{"compound": "nevskite (BiSe)", "space_group": "P-3m1", "system": "Cd_Bi (site 2 of 3), 1 in 18", "method": "HSE06+D3(BJ)", "remark": "doubtful", "net magnetic moment of the simulation cell (spin only) [μ_B]": 0.000, "largest atomic spin magnetic moment [μ_B]": 0.000}
{"compound": "Cr2Pd3Pt5", "space_group": "Pm", "method": "DFT-LDA", "remark": "not the ground state", "calculated energy band gap [eV]": 0.00}
{"compound": "Si5GeSn4", "space_group": "Imm2", "system": "neutral Sn vacancy (site 3 of 4), 30-atom cell, from the pure elements", "method": "PET-OMat-S (machine-learned potential)", "ΔEf [eV]": 2.78}
{"compound": "NbFeB4", "space_group": "P6/mmm", "system": "neutral Nb vacancy, 24-atom cell", "method": "GGA-PBEsol", "DOS within ~0.4 eV of EF [states/eV per atom]": 0.517}
{"compound": "Na2CdPbO4", "space_group": "P2/m", "method": "LC-ωPBE", "calculated largest gap near EF [eV]": 7.053, "calculated gap between the highest occupied and lowest unoccupied levels [eV]": 7.053}
{"compound": "Pd4Au3In2", "space_group": "C2/m", "system": "(001)-oriented surface, 8.3 Å film", "method": "r2SCAN+rVV10", "remark": "doubtful: it includes the strain energy of another functional's geometry", "surface energy σ [J m-2]": 1.53}
{"compound": "ordered CdSe0.5Te0.5", "space_group": "Cm", "system": "(010)-oriented surface, 8.9 Å film", "method": "r²SCAN", "ionisation energy [eV]": 5.79}
{"compound": "Hf3TiS4Se4", "system": "Te_S (site 4 of 4) in a sheet, 1 in 12", "method": "HSE", "electron affinity [eV]": 5.13}